According to TASK on r²SCAN+rVV10 geometries, the TaN/o-Hf<sub>0.5</sub>Zr<sub>0.5</sub>O<sub>2</sub>/TaN stack in short circuit ((001)-oriented Pca2_1 film, Ta-terminated (111) electrodes) (8 cation planes thick, ordered alloy, rock-salt TaN strained to fit the film, abrupt single-domain model, polarization counted from cubic fluorite, with 1 O removed for each outermost cation at its top interface, polarized away from the top interface) (remark: not checked against measurements) has an out-of-plane electric field E<sub>film</sub> (negative if opposed to the polarization P) of 1.9 MV/cm.

According to r²SCAN+rVV10, a shorted metal-ferroelectric-metal structure of Pca2_1 Hf<sub>0.5</sub>Zr<sub>0.5</sub>O<sub>2</sub>(001) with W(110) as top and bottom electrodes (8 cation layers, ordered alloy, bcc W lattice-matched to the film, abrupt monodomain, P measured from cubic fluorite, top interface fully Nb-substituted in its outermost cation plane plus an extra 1/2 O per outermost cation, polarization directed away from the top interface) (remark: not checked against measurements) has an out-of-plane electric field E<sub>film</sub> (negative if opposed to the polarization P) of 1.8 MV/cm.

At the LDA on r²SCAN+rVV10 geometries level, a short-circuited Rh(111)/Hf<sub>0.5</sub>Zr<sub>0.5</sub>O<sub>2</sub>(111)/Rh(111) capacitor with the film in the ferroelectric Pca2_1 phase (6 cation planes thick, ordered alloy, fcc Rh strained to fit the film, abrupt single-domain model, polarization counted from cubic fluorite, with 1/2 O added and 1/2 H added for each outermost cation at its top interface, polarized away from the top interface) (remark: not checked against measurements) shows an out-of-plane electric field E<sub>film</sub> (negative if opposed to the polarization P) of -0.5 MV/cm.

According to PBEsol on r²SCAN+rVV10 geometries, the TiN/o-Hf<sub>0.5</sub>Zr<sub>0.5</sub>O<sub>2</sub>/TiN stack in short circuit ((001)-oriented Pca2_1 film, Ti-terminated (111) electrodes) (N = 8 cation planes, ordered alloy, strained rock-salt TiN fitted to the film, atomically sharp single-domain model, polarization referenced to cubic fluorite, Pt replacing the electrode metal in the plane touching the top interface, polarization directed toward the top interface) (remark: not checked against measurements; an electrode reconstructed) has an out-of-plane electric field E<sub>film</sub> (negative if opposed to the polarization P) of 9.0 MV/cm.